{"compound": "orthorhombic Ga3Hf2", "space_group": "Fdd2", "method": "r2SCAN meta-GGA", "ΔE_f [eV per atom]": -0.56}
{"compound": "monoclinic C2La2Te", "space_group": "P21/c", "method": "r2SCAN+rVV10", "ΔE_f [eV per atom]": -0.98}
{"compound": "tetragonal Au2Yb", "space_group": "I4/mmm", "method": "r2SCAN+rVV10", "ΔE_f [eV per atom]": -0.82}
{"compound": "PbFCl-type neodymium oxide chloride", "method": "r2SCAN meta-GGA", "ΔE_f [eV per atom]": -3.40, "observed": "formation enthalpy = -241.7 kcal/mol (298 K)"}
{"compound": "trigonal Cd3Cl3P", "space_group": "P-3m1", "method": "r2SCAN+rVV10", "ΔE_f [eV per atom]": -0.97}
{"compound": "tetragonal Fe4La3Si4", "space_group": "I4/mmm", "method": "r2SCAN meta-GGA", "ΔE_f [eV per atom]": -0.48}
{"compound": "tetragonal Ge2Ru2Sr", "space_group": "I4/mmm", "method": "r2SCAN meta-GGA", "ΔE_f [eV per atom]": -0.55}
{"compound": "orthorhombic MgNiSi", "space_group": "Pnma", "method": "r2SCAN meta-GGA", "ΔE_f [eV per atom]": -0.43}